Simulation summary

| Crystal | Space group | Theory | Remark | La2PbSnO6–Bi2PbSnO6 mixing energy (R3 endmembers as reference) [meV/atom] |
|---|---|---|---|---|
| Bi1 La1 O6 Pb1 Sn1 | R3 | vdW-DF | doubtful: the cell and its end members may not have kept one structure | 7.705 |